bare (-111) surface of monoclinic HfO2, C atom (in C9H17HfN2; bonded to H, 2 C and Hf; one of 5 alike) of the adsorbed product of the step HfCp(NMe2)3 → Hf(C5H5)(NMe2)2* + NMe2*, coverage 0.76 per nm²
functional: HSE06 ΔSCF on r²SCAN+rVV10 geometries
remark: not checked against measurements; the product may have lower forms
C 1s core-level shift with respect to C bound to H, 2 C and Hf in gas-phase CpHf(NMe2)3: 0.02 eV